| Formula | Symmetry | System | Functional | Interatomic separation r(Rh-O) for the 4 O atoms closest to Rh [Å] | Radial force constant kr between Rh and each of its 4 nearest O neighbours [eV/Å²] | Distance from Rh to each of its 5th through 6th closest O neighbors [Å] | k_stretch(Rh–O) for the 5th–6th nearest O [eV/Å²] |
|---|---|---|---|---|---|---|---|
| beta-gallia | C2/m | Rh_{Ga}, oct. Ga site, charge state 0 | r2SCAN meta-GGA | 2.03 | 9.7 | 2.07 | 7.4 |